Task: estimate the GGA-PBEsol result for YZnPO (11-20) (R-3m) (t_film = 3.8 Å).
Answer: average nearest-neighbour interatomic distance 2.209 Å, z_max − z_min of the slab's atomic positions 2.329 Å and minimum nearest-neighbour distance 2.097 Å

Q: What does GGA-PBEsol give for Ti₂PtNiSi₂ (010) (P2₁/m) (t_film = 5.6 Å)?
A: The average nearest-neighbour interatomic distance is 2.377 Å, the z_max − z_min of the slab's atomic positions is 4.011 Å and the minimum nearest-neighbour distance is 2.163 Å.

Task: estimate the GGA-PBEsol result for CsCl-type CoSi (110) (t_film = 7.8 Å).
Answer: average nearest-neighbour interatomic distance 2.321 Å, z_max − z_min of the slab's atomic positions 6.008 Å and minimum nearest-neighbour distance 2.266 Å

Q: What does GGA-PBE give for B1 CdSe (001) (t_film = 11.5 Å)?
A: The average nearest-neighbour interatomic distance is 2.788 Å, the z_max − z_min of the slab's atomic positions is 8.835 Å and the minimum nearest-neighbour distance is 2.761 Å.

Task: estimate the GGA-PBE result for Hf₃Ge₂ (100) (P4/mbm) (t_film = 10.8 Å).
Answer: average nearest-neighbour interatomic distance 2.721 Å, z_max − z_min of the slab's atomic positions 9.307 Å and minimum nearest-neighbour distance 2.636 Å

Task: estimate the r2SCAN meta-GGA result for CaZnBiF (100) (P4/nmm) (t_film = 4.2 Å).
Answer: average nearest-neighbour interatomic distance 2.416 Å, z_max − z_min of the slab's atomic positions 3.630 Å and minimum nearest-neighbour distance 2.224 Å

Task: estimate the GGA-PBEsol result for hexagonal ZnSe (11-20) (t_film = 6.0 Å).
Answer: average nearest-neighbour interatomic distance 2.387 Å, z_max − z_min of the slab's atomic positions 4.263 Å and minimum nearest-neighbour distance 2.364 Å

Task: estimate the GGA-PBEsol result for ferroelectric orthorhombic ZrO₂ (100) (t_film = 10.5 Å).
Answer: average nearest-neighbour interatomic distance 2.029 Å, z_max − z_min of the slab's atomic positions 9.796 Å and minimum nearest-neighbour distance 2.019 Å

Task: estimate the rVV10 result for a sheet of FeOCl (Pmmn) (1 layer) (remark: not the ground state).
Answer: average nearest-neighbour interatomic distance 2.063 Å, thickness d from the bottommost to the topmost atom 5.238 Å, lattice parameter along the a axis 3.310 Å and lattice parameter b 3.734 Å

Q: What does r2SCAN meta-GGA give for Pt₂GeSi (100) (Pmn2₁) (t_film = 3.6 Å)?
A: The average nearest-neighbour interatomic distance is 2.433 Å, the z_max − z_min of the slab's atomic positions is 2.947 Å and the minimum nearest-neighbour distance is 2.394 Å.

Task: estimate the GGA-PBEsol result for Cd₂PI (11-20) (P3m1) (t_film = 8.7 Å).
Answer: average nearest-neighbour interatomic distance 2.564 Å, z_max − z_min of the slab's atomic positions 7.277 Å and minimum nearest-neighbour distance 2.424 Å

Q: What does GGA-PBE give for the (10-10) surface of HfZr (R-3m) (3.7 Å film)?
A: The average nearest-neighbour interatomic distance is 2.949 Å, the z_max − z_min of the slab's atomic positions is 3.156 Å and the minimum nearest-neighbour distance is 2.907 Å.

Q: What does GGA-PBEsol give for NaCl-type TlBr (110) (t_film = 18.6 Å)?
A: The average nearest-neighbour interatomic distance is 3.160 Å, the z_max − z_min of the slab's atomic positions is 16.21 Å and the minimum nearest-neighbour distance is 3.108 Å.

Q: What does GGA-PBE give for the (010) surface of Ta3CN2 (Amm2) (18.5 Å film)?
A: The average nearest-neighbour interatomic distance is 2.079 Å, the z_max − z_min of the slab's atomic positions is 17.50 Å and the minimum nearest-neighbour distance is 1.984 Å.

Task: estimate the GGA-PBEsol result for the (010) surface of Pb2ZrTiO6 (Amm2) (12.0 Å film).
Answer: average nearest-neighbour interatomic distance 2.029 Å, z_max − z_min of the slab's atomic positions 11.62 Å and minimum nearest-neighbour distance 1.750 Å

Task: estimate the r2SCAN meta-GGA result for TiCoBi (110) (F-43m) (t_film = 10.5 Å).
Answer: average nearest-neighbour interatomic distance 2.474 Å, z_max − z_min of the slab's atomic positions 9.071 Å and minimum nearest-neighbour distance 2.254 Å